Computed values

Cu5 Ni1 Ru2 (C2/m); v2-sregTM; electronic DOS in a window of about ±0.2 eV centered on the Fermi energy 0.848 states/eV per atom
Cu3 Pd5 (I4mm); r²SCAN+D3(BJ)-ATM; electronic DOS in a window of about ±0.2 eV centered on the Fermi energy 0.866 states/eV per atom